ZrGeSi(130) slab [Cmcm, #63]
functional: DFT (PBEsol)
E_surf: 1.61 J m-2

Rb2BaOTe [P212121]
functional: HSE06+D3
cell volume per atom: 31.2 Å3/atom

MoBTe3 [P-3m1]
functional: r²SCAN+D4
net magnetization: 0.00 μ_B/atom

TlBa2BiO6 [P21/c, #14]
functional: r2SCAN meta-GGA
E_f: -1.86 eV/atom

Ti3Al7 [C2/m, #12]
functional: r2SCAN meta-GGA
mass density: 3.53 g cm⁻³
formation energy ΔEcp relative to the most competing phases: 27 meV atom⁻¹
energy of cohesion: 4.35 eV/atom
DOS at the Fermi level: 0.45 per eV per atom

Ti5Ru8Ge3 [Pm-3m, #221], point defect O_i
functional: r2SCAN meta-GGA
single-atom oxygen binding energy in the host: 0.84 eV
volume change on inserting one O atom: 9.8 Å³
net spin moment change of the simulation cell after inserting one oxygen atom: 0.00 μB

NaLi2Hf6B14 [R-3m, #166]
functional: r2SCAN meta-GGA
theoretical band-gap energy: 0.00 eV

Ti2ON2 [P1, #1]
functional: the study of doping limits (r²SCAN, against HSE06's band edges)
n-type Fermi-level limit below EC: 0.04 eV
p-type pinning level E_pin − E_VBM: 1.99 eV

A15 Mo3Ge(221) slab
functional: r2SCAN meta-GGA
E_surf: 2.76 J m-2

LaY2SbN [Cmcm]
functional: r2SCAN meta-GGA
bulk modulus K: 81 GPa

Sr3IrO6 [R-3, #148]
functional: r²SCAN+rVV10
net magnetization: 0.00 μ_B/atom

CdGa2SnN4 [I-4, #82]
functional: r2SCAN meta-GGA
donor level depth EC − ED (hydrogenic model): 9.0 meV
effective donor Bohr radius aD: 66.1 angstrom
ε_static (point-charge screening): 12.1